First-principles data

IrSi (#62), vacancy-mediated Hf diffusion, on Ir's site, paired with a vacancy of Ir, axes b < a < c by r²SCAN → Bader charge on Hf at the saddle point 1.82 e, magnetic moment of Hf at the transition state 0 μ_B, saddle-point relaxation volume 12.5 Å³, shortest Hf-Si interatomic distance at the saddle point 2.65 Å, shortest Hf-Ir interatomic distance at the saddle point 2.72 Å
SiH on Co/Si-terminated CoSi2(110) by optB88-vdW//rev-vdW-DF2 (remark: the same calculation in rev-vdW-DF2 missed its lab check) → energy of formation from SiH4(g) and H2(g) -0.62 eV
HfSiO4 (#141), Er-on-Hf substitution by DD-RSH-CAM (remark: a lower state may be missing; a charge may not be stable; this method missed its lab check on levels) → ZPL energy for electron capture by the 0 charge state 7.41 eV, relaxation energy for electron capture in charge state 0 1.46 eV, average phonon energy for electron capture in charge state 0 77 meV, S (Huang–Rhys, lower bound) for e⁻ capture at q = 0 19.0, classical electron capture barrier for charge state 0 6.06 eV, peak photon energy emitted if electron capture by the 0 charge state is radiative 5.95 eV
one Mg atom adsorbed on free-standing monolayer h-BN with a six-atom (one-ring) hole whose 6 rim atoms are each capped by one H, at the transition state for passing through by r2SCAN+rVV10 → shortest Mg–H interatomic distance 2.19 Å
adsorption structure of Si2Cl6 on bare, non-hydroxylated β-Si3N4(0001), coverage 0.67 per nm², intact by ωB97M-V//r2SCAN+rVV10 (remark: not checked against measurements; partly dissociated, with a bond stretched by over 18%; the surface is metastable, as it has a lower form; at best metastable, as a reacted form is lower in r2SCAN+rVV10) → binding energy to the surface (negative if bound) -4.09 eV
cleavage of the Ga–O bond by aqueous HF2⁻ in the GaCl2(H2O)-OGa(OH)2(H2O) cluster model of Ga2O3, 3 further explicit waters, etchant at 1 mol/L, a path on which the metal first binds the new group by PBE0-D3(BJ)/SMD//B3LYP-D4 (remark: this method missed its lab check; includes the metal's uptake of water; the metal may hold too few waters; forms with a further bridge, which can be much lower, were left out) → G(reactant complex) − G(separated reactants) at 25 °C -11.2 kJ mol⁻¹, activation free energy from the separated reactants to the first transition state (Ga–F bond formation) at 25 °C 24.9 kJ mol⁻¹, free energy of intermediate 1 (bond not yet cleaved, new ligand other than water bound to the metal) at 25 °C with respect to the separated reactants -4.7 kJ mol⁻¹, ΔG_TS2 (Ga-F bond forming + H transfer, T = 25 °C, relative to the free reactants) -0.2 kJ mol⁻¹, free energy of intermediate 2, with the bond unbroken and a new non-aqua ligand on the metal centre, relative to the isolated reactants at 25 °C -11.1 kJ mol⁻¹, relative Gibbs energy of TS3 (Ga-O scission, 25 °C, separated reactants = 0) 17.2 kJ mol⁻¹
rock-salt MgO, Ga-on-Mg substitution next to H at an interstitial site, charge -1, spin 1/2, about C3v symmetry, nucleus: Ga with 1 H at 1.61 Å, part of the defect and with the most spin by DD-PBE0 on HSE06 geometries (remark: this charge is never the stable one; the isotropic part lacks core polarization) → A_iso(⁶⁹Ga) 7788 MHz, ⁶⁹Ga anisotropic hyperfine parameter b (A∥ = a + 2b) 18.3 MHz
normal Al-O bond in the near-interface region of Al2O3 on In-terminated InAs(001), 2.4 Å into the amorphous Al2O3 from interface 1, the upper cation-terminated (001) face of InAs against Al2O3, total charge 0, reaction: among the atoms of Al-O + H2, a step that breaks O-Al, O-Al, Al-O, Al-O, Al-O, Al-O and H-H and forms In-H, Al-O, Al-O, O-Al and O-H by RPBE + transition-state theory with a kT/h prefactor (remark: one path at one site in one model; a more direct path may be much lower; HSE06 and r2SCAN have different tops; not checked against measurements) → order of magnitude, log10(k/s⁻¹), of the forward rate with zero-point vibrational energy correction at 125 °C -0.2, order of magnitude, log10(k/s⁻¹), of the forward rate with zero-point vibrational energy correction at 400 °C 5.4, log10 of the backward rate constant in s⁻¹, including ZPE correction, at 125 °C 2.2, log10 of the backward rate constant in s⁻¹, including ZPE correction, at 400 °C 6.8